DFT results

Q: What does r²SCAN Berry phase and orbital centroids give for hBN with C on B(0,0) N(-1,-2)?
A: The Stark dipole Δμ is 12.0 D.